Simulation summary

At the optB88-vdW level, rhombohedral Li2TaNbO6 in R3, #146 (remark: doubtful) shows an electron effective mass m* of 1.37 m_e.
According to DFT (PBEsol), Ge3Hf3N8 in P-6 has an electron effective mass m* of 0.33 m_e.
At the r2SCAN meta-GGA level, trigonal Mg2Zn4S3Se3 in P3m1, #156 shows an electron effective mass m* of 0.19 m_e.
According to DFT (PBEsol), Pb3HfZrO7 in I4mm has an electron effective mass m* of 0.44 m_e.
At the DFT (PBEsol) level, 3C-carborundum in F-43m, #216 shows an electron effective mass m* of 0.29 m_e. Experiment gives it an electron mass of 0.32 m_e (3C, conductivity).
At the DFT (PBEsol) level, rhombohedral Ga4AlN5 in R3m, #160 shows an electron effective mass m* of 0.19 m_e.
At the DFT (PBEsol) level, tetragonal YGaN2 in P-4m2, #115 shows an electron effective mass m* of 0.22 m_e.
At the PBE+D3(BJ) level, trigonal In3GaS4 in P3m1, #156 (at the lattice parameters of In3GaSe4) shows an electron effective mass m* of 0.16 m_e.
According to DFT-LDA, monoclinic HgZnS2 in Cm, #8 (-3% uniaxial deformation along [010]) has an electron effective mass m* of 0.08 m_e.
According to r2SCAN meta-GGA, orthorhombic GaAl2B2As5 in Imm2, #44 (-3% uniaxial deformation along [100]) has an electron effective mass m* of 0.36 m_e.
According to DFT (PBEsol), rhombohedral CuSbC2O6 in R-3, #148 (under an applied pressure of 3 GPa) (remark: doubtful) has an electron effective mass m* of 1.63 m_e.
According to r2SCAN meta-GGA, tetragonal Cs3ZnBr5 in I4/mcm, #140 (under biaxial strain of -4.5% in the (001) plane) has an electron effective mass m* of 0.42 m_e.
According to r2SCAN+rVV10, a sheet of SnPt2S2Te3Se (uniaxial ε = -1.2% along the shortest lattice translation) has an electron effective mass m* of 0.89 m_e.
At the LAK level, orthorhombic Li2BiNbO6 in Amm2, #38 (remark: doubtful) shows an electron effective mass m* of 0.70 m_e.
At the PBE+D3 level, Zn4SeTe3 in P-4m2 shows an electron effective mass m* of 0.08 m_e.
At the PBE+U level, rhombohedral H2TaNbO6 in R3, #146 shows an electron effective mass m* of 0.68 m_e.